* GdVO4 (P2/c), on the lattice of GdTaO4: r²SCANh largest single-site spin moment (m_max) 6.957 μB
* PdAlSn intermetallic (F-43m, no. 216): r²SCAN mean atomic volume 20 Å3/atom
* D03 Fe3Ge, +1% biaxial strain parallel to (110): r²SCAN D_calc 8.307 g cm⁻³, mean NN distance 2.481 Å, shortest Fe nearest-neighbour distance 2.480 Å, maximum first-shell Fe–neighbour separation r_max 2.517 Å, relative change in the (110) interplanar spacing -1.091 %
* CsAuF5 (C2/m): r²SCAN mean atomic volume 18 Å3/atom
* TaPSe (Immm): SG4 D(E) averaged from about 0.4 eV below to about 0.4 eV above EF 0.432 states/eV per atom
* Hf5In intermetallic (P4/mmm, no. 123): r²SCAN+SOC mean atomic volume 22 Å3/atom
* magnesium silver gallium selenide MgAgGaSe3 (Cm, no. 8): r²SCAN+D3(BJ) (remark: doubtful: it includes the strain energy of another functional's geometry) formation energy -0.8 eV per atom
* CaInSeS (R3m), on the lattice of CaYSeS: r²SCAN D(E) averaged from about 0.2 eV below to about 0.2 eV above EF 0.707 states/eV per atom, ⟨vF⟩ 2.272 10⁵ m/s